At the r²SCAN on r²SCAN+rVV10 geometries level, one triplet O2 molecule in organosilicate glass (SiCOH) in porous form (methyl:Si = 2:3, cell formula Si27C18O45H54) (remark: not checked against measurements; the glass is a bond-switching model; the search can miss sites where the gas takes an electron or reacts) shows an E_sol (most stable site, vs. free gas, < 0 if bound, median of 5 cells) of -0.07 eV.
According to r²SCAN+rVV10, one triplet O2 molecule in amorphous Si46N32C26H28 (SiCN:H, [H] = 21 at.%) (remark: not checked against measurements; the glass is a bond-switching model; the search can miss sites where the gas takes an electron or reacts; for the intact gas, which may also react with the glass; in some cells the gas is partly an ion, which semilocal DFT favours, or some of the gas's spin passes to the glass, or another electronic state may be lower) has an E_sol (most stable site, vs. free gas, < 0 if bound, median of 5 cells) of -0.29 eV and an incorporation energy with zero-point correction at the most stable site (from the free gas, negative if exothermic, median over 5 cells) of -0.27 eV.
At the r²SCAN+rVV10 level, one CH4 molecule in Si4O5N2 (amorphous) (remark: not checked against measurements; a learned potential made the glass) shows an E_sol (most stable site, vs. free gas, < 0 if bound, median of 5 cells) of -0.10 eV and an incorporation energy with zero-point correction at the most stable site (from the free gas, negative if exothermic, median over 5 cells) of -0.01 eV.
According to r²SCAN+rVV10, one Xe atom in amorphous SiOCN with 11 at.% H (Si40O40N18C10H14 model) (remark: not checked against measurements; the glass is a bond-switching model) has an E_sol (most stable site, vs. free gas, < 0 if bound, median of 5 cells) of -0.40 eV and an incorporation energy with zero-point correction at the most stable site (from the free gas, negative if exothermic, median over 5 cells) of -0.40 eV.
According to r²SCAN on r²SCAN+rVV10 geometries, one He atom in amorphous ZrO2 (remark: not checked against measurements; a learned potential made the glass) has an E_sol (most stable site, vs. free gas, < 0 if bound, median of 5 cells) of 0.24 eV.
According to r²SCAN on r²SCAN+rVV10 geometries, one Ne atom in hydrogenated amorphous silicon carbide (SiC:H) with 42% H (modelled as Si40C44H60) (remark: not checked against measurements; the glass is a bond-switching model) has an E_sol (most stable site, vs. free gas, < 0 if bound, median of 5 cells) of -0.01 eV.
According to r²SCAN on r²SCAN+rVV10 geometries, one Xe atom in amorphous Si36N22C28H54 (SiCN:H, [H] = 39 at.%) (remark: not checked against measurements; the glass is a bond-switching model) has an E_sol (most stable site, vs. free gas, < 0 if bound, median of 5 cells) of 0.12 eV.
At the PBE0-D3(BJ) on r²SCAN+rVV10 geometries level, one H2 molecule in Si3N4 (amorphous) (remark: not checked against measurements; a learned potential made the glass; for the intact gas, which may also react with the glass) shows an E_sol (most stable site, vs. free gas, < 0 if bound, median of 5 cells) of -0.04 eV.